Simulation summary

| Crystal | Space group | Case | Functional | Electron affinity (EA) [eV] |
|---|---|---|---|---|
| (0 1 0) orthorhombic ZnHg2Te3 surface | #44 | 13.3 Å thin film | LDA | 4.46 |